Computed values

According to DD-PBE0 on HSE06 geometries, F on O's site next to Y on Zr's site in HfZrO4 in Pc (polar orthorhombic phase, Hf and Zr in alternate (001) planes, charge -1, spin 1/2, on the O site with 1 Hf and 2 Zr at a mean 2.11 Å, about C1 symmetry, nucleus: Zr with 6 O at 2.11 to 2.40 Å and 1 F at 2.19 Å, with the most spin) (remark: hardly checked against measurements for such a metal; this charge is never the stable one; much of the isotropic part may be the PAW potential's error; the isotropic part is numerically unsure by about 3 MHz; the orbital term is left out, and may be large; the isotropic part lacks core polarization) has an isotropic ⁹¹Zr hyperfine coupling a of 92.3 MHz. According to PBEsol on HSE06 geometries, niobium at the zirconium position in monoclinic ZrO2 in P2_1/c (charge -1, spin 1, about C1 symmetry, nucleus: Zr with 7 O at 2.07 to 2.26 Å, 3.43 Å from the atom with the most spin) (remark: hardly checked against measurements for such a metal; the isotropic part is numerically unsure by about 3 MHz; the isotropic part lacks core polarization) has an isotropic ⁹¹Zr hyperfine coupling a of -4.18 MHz.